Calculations on In at the Al position in 2H-copper aluminum dioxide (space group P63/mmc, No. 194) (1 in every 18 substituted) with PBEsol yield an energy of substitution of 4.90 eV.
Calculations on Sc at the Ca position in tetragonal GaNi3Ca2Si4 (space group P-4m2, No. 115) (1 in every 8 substituted) with HSE06 yield an energy of substitution of -0.92 eV.
With SevenNet-l3i5 (machine-learned potential), we obtain for As at the Si position in rhombohedral Mn4V3Si (space group R-3m, No. 166) (1 in every 4 substituted) an energy of substitution of 1.00 eV.
Calculations on I at the Te position (site 1 of 2) in monoclinic CdCu2GeSTe3 (space group Cm, No. 8) (1 in every 12 substituted) with GAM (remark: doubtful: it includes the strain energy of another functional's geometry) yield an energy of substitution of 0.05 eV.